Calculated properties

With r2SCAN, we obtain for BaLaPt4 in F-43m, #216 (in the CaLaPt4 lattice) an average DOS within approximately ±0.2 eV of the Fermi level of 0.607 states/eV per atom, a ħω_p (directional average) of 4.205 eV and an orientation-averaged ρλ product of 12.26 10⁻¹⁶ Ω m².